First-principles data

Al3Ca deposited on a-Al2O3
functional: DFT-r2SCAN
remark: a learned potential made the glass; this method failed a lab check: effective work function on HfO₂
EWF: 3.395 eV